{"formula": "HfO2(001) (monoclinic, clean surface)", "case": "surface Hf atom (bonded to 4 O, and to C of the adsorbate; 0.8 Å below the adsorbate-free surface's top heavy atom) beside reacted AlEt3 (split into C4H10Al (on Hf and O) and C2H5 (on Hf)), adsorbed at a surface density of 0.95 × 10¹⁴ per cm²", "xc": "r2SCAN ΔSCF on r2SCAN+rVV10 geometries", "remark": "its lab check passed, but had no case like this; the surface is metastable, as it has a lower form; other products may be lower; less sure for a transition metal in a compound", "Hf 4f7/2 binding energy shift relative to the substrate peak [eV]": -0.34, "Hf 4f7/2 BE shift from the substrate line (initial-state part only) [eV]": -0.48, "screening component of the substrate-referenced hafnium 4f7/2 binding-energy shift [eV]": 0.14}